crystal	space group	functional	5d-projected electron count per La site in the occupied bands	occupied La 5d band centre relative to EF [eV]	4f-projected electron count per La site in the occupied bands	occupied La 4f band centre relative to EF [eV]	5s-projected electron count per In site in the occupied bands	occupied In 5s band centre relative to EF [eV]
SnInLa4N	Cmcm, no. 63	DFT-r2SCAN	1.8	-1.91	0.2	-1.78	1.2	-5.18